Computed values

1. AlN (P63mc, hexagonal), Tl on Al's site at the inversion domain boundary of the type IDB* on (10-10), in the q = 0 charge state: r2SCAN Bader charge of Tl at the site nearest the fault plane 1.14 e, d_min(Tl–X) at the site nearest the fault plane, X = any neighboring atom 2.127 Å, Q_Bader(Tl), far from the fault 1.14 e, nearest-neighbor distance of Tl far from the fault 2.155 Å, defect relaxation volume away from the fault, in the bulk-like region 11.4 Å^3